Computed values

freestanding ZrO2 membrane with (111) faces and 5 cation layers, derived from the polar oIII polymorph (Pca2_1), c as polar axis, peroxo groups on both surfaces from 1 additional O per 46 Å² on each; r²SCAN+rVV10 (remark: not checked against measurements; only metastable; rough); triplet–singlet energy difference (positive when the singlet is lower) 3.1 eV
freestanding Hf0.5Zr0.5O2 membrane with (-111) faces and 5 cation layers, derived from the monoclinic P21/c polymorph, Hf and Zr ordered on alternate planes, 1 peroxide-forming O added to each side of the 44 Å² slab cell; r²SCAN+rVV10 (remark: not checked against measurements; rough); triplet–singlet energy difference (positive when the singlet is lower) 3.8 eV